{"compound": "WCo2Ni", "space_group": "P4/mmm, No. 123", "method": "HSE06", "mean magnitude of the group velocity on the Fermi surface [10⁵ m/s]": 4.581}
{"compound": "RuIr3", "space_group": "Pm-3m, No. 221", "system": "in the unit cell of FeIr3", "method": "HSE06", "remark": "doubtful", "mean magnitude of the group velocity on the Fermi surface [10⁵ m/s]": 8.982}
{"compound": "Cu2SnSb", "space_group": "P-6m2, No. 187", "method": "vdW-DF2", "remark": "doubtful", "mean magnitude of the group velocity on the Fermi surface [10⁵ m/s]": 7.180}